Computed values

When Ge-site N (N_Ge) in zinc-blende Ge₀.₅Si₀.₅ is calculated with DFT-HSE06, the shortest N–Si separation, defect charge 0 is 1.85 Å, the off-center distance of the N dopant, charge state 0 is 0.53 Å, the shortest N–Si separation, defect charge -1 is 1.81 Å and the off-center distance of the N dopant, charge state -1 is 0.71 Å.